Calculated properties

| Crystal | Space group | System | Functional | Remark | Result |
|---|---|---|---|---|---|
| reaction CH* → C* + H* on Si-terminated C49-TiSi2(021) (axes a < c < b) | - | - | harmonic transition-state theory on RPBE//rev-vdW-DF2 | - | log10 of the forward rate constant in s⁻¹ at 200 °C -2.3; log10 of the forward rate constant in s⁻¹ at 300 °C 0.4; log10 of the forward rate constant in s⁻¹ at 400 °C 2.3; base-10 logarithm of the per-site reverse rate constant in s⁻¹ at 300 °C and unit coverages 2.3 |
| a-InGaZnO₄ cooled at a rate of 3 × 10¹² K/s | - | nearest metal to an H on metal at interstitial H (charge -1) | HSE06 ΔSCF on r2SCAN geometries | not checked against measurements; a learned potential made the glass; without the cell's charged background, about 0.2 eV higher per unit of positive charge; most sites include a lasting rearrangement of the glass; most sites probably have a lower form | chemical shift of the Zn 2p binding energy with respect to its average in the defect-free film, averaged over the 10 Zn atoms bound to 3 O and 1 H -0.04 eV; chemical shift of the Zn 2p binding energy with respect to its average in the defect-free film, averaged over the 5 Zn atoms bound to 4 O and 1 H -0.14 eV |
| 4H-silicon carbide | - | Fᵢ, at the global minimum of its migration energy profile | GGA-PBEsol | a rival form or path lies close; not checked against measurements | defect relaxation volume in charge state -1 at E_F = E_VBM 8.8 Å³; relaxation volume for q = -1, E_F at the CBM 8.6 Å³ |
| Mo2C | Pbcn | dissolved Ru, rich limits set by the pure elements or spontaneous vacancies, ignoring other compounds | optB86b-vdW on r2SCAN geometries | the same calculation in r2SCAN missed its lab check; this route is in doubt | activation energy for Mo-vacancy-mediated diffusion at equilibrium under Mo-rich conditions, referenced to the most stable site 5.12 eV; equilibrium E_a for Mo-vacancy-assisted diffusion from the ground-state site, C-rich 4.84 eV |
| Ca/Ta co-substituted wurtzite GaN with cation-site fractions of 8.33% Ca and 4.17% Ta | - | no applied stress, one SQS realization with cell contents Ga₄₂Ca₄Ta₂N₄₈ | r²SCAN | not checked against measurements | open-circuit longitudinal sound velocity along the c axis 7.31 km/s |
| β-phase Si₃N₄ (0001) surface with areal densities of 6.0 NH₂/nm² and 6.0 NH/nm² | - | band of the N-H stretch of hydrogen-bonded NH bonded to two Si (the higher in wavenumber of 2 such; one mode per cell) at the reacting site after the step N-H* + SiH2I2 → N-SiH2I* + HI, 1.5 nm² per periodic cell | rev-vdW-DF2 | such values missed their lab check in r2SCAN+rVV10; the product may have lower forms | harmonic frequency ω 3176 1/cm |
| 180° domain wall on the (10-10) plane in wurtzite Al₀.₉₅₄La₀.₀₄₆N | - | IDB* (zigzag) domain wall, one random supercell of 216 sites, no configurational averaging | HSE06 on r2SCAN+rVV10 geometries | not checked against measurements | domain wall formation energy (DWE) 212 mJ/m²; average domain wall migration barrier per unit area for a one-step advance of a flat wall 518 mJ/m² |
| gas-phase dissociative electron attachment e⁻ + IrCp(CO)(CNMe) → Ir(CO)(CNMe) + Cp⁻ | - | CNMe: methyl isocyanide | ωB97M-V//ωB97X-D3(BJ) | not checked against measurements | thermodynamic energy threshold E_thr at 0 K 1.97 eV |
| a-InGaZnO (In:Ga:Zn = 1:3:2) | - | Zn atom (with a share of the trapped electrons; neighbours O at 1.92, 2.04 and 2.10 Å; nearest metal In at 2.52 Å; 4.68 Å from the defect) at an O vacancy holding one H (charge -1; as H on metal; the missing O was bonded to 1 In, 1 Ga and 2 Zn; nearest metals Ga at 1.5 Å, Zn at 1.9 Å, Zn at 2.6 Å, In at 2.7 Å and Ga at 3.6 Å) | r²SCAN | a learned potential made the glass; it may ionize in a larger cell; metals trap two of the electrons, and in HSE06 such forms are almost never as stable as charge +1 | increase in s-electron count within the atomic sphere relative to the same atom without the defect 0.09 |
| amorphous In-Zn-O with In:Zn = 2:1 | - | In atom (bonded to 6 O at 2.13 to 2.36 Å), non-defective cell, melt-quench realization 2 | LAK on r2SCAN geometries | such values missed their lab check, which had only other elements; a learned potential made the glass | indium-115 quadrupolar coupling C_Q -207 MHz |
| clean W(110) | - | surface W atom (bonded to 10 W, and to C of the adsorbate; level with the adsorbate-free surface's top heavy atom) beside intact adsorbed CO2, adsorbed at an areal density of 0.88/nm² | r2SCAN ΔSCF on r2SCAN+rVV10 geometries | its lab check passed, but had no case like this; at best metastable, as a reacted form is lower | W 4f7/2 core-level binding energy (CLBE, Fermi-level reference, aligned to one measured peak) 31.04 eV; W 4f7/2 BE shift from the substrate signal -0.35 eV; W 4f7/2 core-level shift excluding final-state screening, relative to the same line of the substrate -0.23 eV; W 4f7/2 core-level shift from the substrate line (final-state part only) -0.12 eV |
| amorphous In-Ga-Zn oxide (In:Ga:Zn = 1:1:4) | - | Zn atom (bonded to 4 O at 1.86 to 2.10 Å), defect-free, quenched sample 1 | r2SCAN with semicore states | such values missed their lab check; a learned potential made the glass; the sign means little, as η is near 1 | ⁶⁷Zn NQCC (C_Q) 21.6 MHz |
| Cu substituting for Si at the Σ13 (510)[001] symmetric tilt grain boundary in diamond-cubic Si | - | substituting on the most open Si site, charge 0, one solute atom per 1.51 nm² | r²SCAN | not checked against measurements | dopant or impurity segregation energy, bulk Si substitutional site as zero (negative if trapped) -0.50 eV |
| amorphous SiO₂ surface with OH at an areal density of 4.1 nm⁻² | - | Zr atom (in C11H24N3Zr; bonded to 3 N and 5 C, and to O of the surface) of reacted ZrCp(NMe2)3 (turned into C11H24N3Zr (with H from the slab, on O)), adsorbed at an areal density of 0.69/nm² | r2SCAN+rVV10 | one small patch, and a learned potential made the glass; the surface is metastable, as it has a lower form; other products may be lower | shortest Zr–N bond 2.04 Å; d_max(Zr–N) 2.58 Å; shortest Zr–C bond 2.53 Å; d_max(Zr–C) 2.60 Å; adsorbate–surface Zr–O bond length 2.15 Å; z coordinate relative to the highest non-hydrogen atom of the slab without adsorbate 1.9 Å |
| dissociation of adsorbed SiH₂CH₃ to adsorbed CH₃ and SiH₂ on Si-terminated TiSi(210) (lattice constants b < c < a) | - | - | RPBE//rev-vdW-DF2 | - | E_a from the adsorbed reactant 1.45 eV |
| yttrium-doped wurtzite AlN (16.7% of cation sites) | - | (0001) epitaxial film, biaxial strain of +1%, alloy modelled by one Al₄₀Y₈N₄₈ SQS, spatially uniform P reversal passing through hexagonal BN-like layers | DFT-LDA | - | ½ΔP on switching, c-axis component 115.0 μC/cm² |